DFT results

PBEsol (partly with r2SCAN force constants) + T-matrix predicts that a vacancy on Si's site in β-Si3N4 (P63/m) (charge -4) (remark: not checked against measurements; the defect's scattering is probably a little low; a charged defect's resonance can depend on the cell's size; this method makes the pure crystal's conductivity far too high; a lower structure may have been missed; this charge state may not be the stable one) has a lowest resonant phonon-scattering frequency (sharp or broad, from the scattering phase shifts) of 4.7 THz.
HSE06 (partly with r2SCAN force constants) + T-matrix predicts that O_i in BN (#216) (neutral) (remark: not checked against measurements; from a small supercell, whose images affect the defect strongly) has a lowest resonant phonon-scattering frequency (sharp or broad, from the scattering phase shifts) of 8.1 THz.
PBEsol (partly with r2SCAN force constants) + T-matrix predicts that N_O in MgO (neutral, 1 unpaired electron) (remark: not checked against measurements; leaves out scattering by the defect's spin or reorientation; the change in the bonds probably reaches beyond the atoms calculated; sensitive to a small gap between the defect's levels) has a lowest resonant phonon-scattering frequency (sharp or broad, from the scattering phase shifts) of 10 THz.
r2SCAN + T-matrix gives Rh on Ga's site in β-Ga2O3 (C2/m) (octahedral Ga site, neutral) (remark: not checked against measurements) a lowest resonant phonon-scattering frequency (sharp or broad, from the scattering phase shifts) of 5.2 THz.
PBEsol (partly with r2SCAN force constants) + T-matrix gives Na_Ge in Ge (charge -3, Na relaxed off the site, like an interstitial beside a vacancy) (remark: not checked against measurements; from a small supercell, whose images affect the defect strongly; the host's gap nearly or wholly closes in this functional; rough, as an atom is too loosely held to be harmonic; sensitive to a small gap between the defect's levels) a lowest resonant phonon-scattering frequency (sharp or broad, from the scattering phase shifts) of 1.4 THz.
r2SCAN + T-matrix gives Ba on Ga's site in zinc-blende GaAs (F-43m) (charge -1, Ba relaxed off the site) (remark: not checked against measurements; the defect's scattering is probably a little low; a charged defect's resonance can depend on the cell's size; rough, as an atom is too loosely held to be harmonic) a lowest resonant phonon-scattering frequency (sharp or broad, from the scattering phase shifts) of 0.65 THz.
r2SCAN + T-matrix gives B_i in 4H-CSi (4H polytype, charge +1) (remark: not checked against measurements; the defect's scattering is probably a little low; a charged defect's resonance can depend on the cell's size) a lowest resonant phonon-scattering frequency (sharp or broad, from the scattering phase shifts) of 7.1 THz.
r2SCAN + T-matrix predicts that Zr_Al in sapphire (Al2O3) (charge +1) (remark: not checked against measurements; the defect's scattering is probably a little low; a charged defect's resonance can depend on the cell's size) has a lowest resonant phonon-scattering frequency (sharp or broad, from the scattering phase shifts) of 4.2 THz.
r2SCAN + T-matrix predicts that Ce_Ga in GaN (charge +1) (remark: not checked against measurements; the defect's scattering is probably a little low; a charged defect's resonance can depend on the cell's size) has a lowest resonant phonon-scattering frequency (sharp or broad, from the scattering phase shifts) of 2.3 THz.
HSE06 (partly with r2SCAN force constants) + T-matrix predicts that Cl_i in AlN (charge +1) (remark: not checked against measurements; the defect's scattering is probably a little low; a charged defect's resonance can depend on the cell's size) has a lowest resonant phonon-scattering frequency (sharp or broad, from the scattering phase shifts) of 4.2 THz.
r2SCAN + T-matrix predicts that indium vacancies in GaInO4Zn (#160) (ordered model, charge -3) (remark: not checked against measurements; the defect's scattering is probably a little low; a charged defect's resonance can depend on the cell's size; the real, disordered material conducts heat much less well; a lower structure may have been missed; this charge state may not be the stable one) has a lowest resonant phonon-scattering frequency (sharp or broad, from the scattering phase shifts) of 3.0 THz.
HSE06 (partly with r2SCAN force constants) + T-matrix predicts that P_O in monoclinic HfO2 (#14) (threefold O site, charge +1, P relaxed off the site, like an interstitial beside a vacancy) (remark: not checked against measurements; the defect's scattering is probably a little low; a charged defect's resonance can depend on the cell's size; the host's anharmonic force constants fit less well than usual) has a lowest resonant phonon-scattering frequency (sharp or broad, from the scattering phase shifts) of 5.8 THz.
HSE06 (partly with r2SCAN force constants) + T-matrix gives Zn on C's site in C (Fd-3m) (charge +1, 3 unpaired electrons) (remark: not checked against measurements; leaves out scattering by the defect's spin or reorientation; from a small supercell, whose images affect the defect strongly) a lowest resonant phonon-scattering frequency (sharp or broad, from the scattering phase shifts) of 6.8 THz.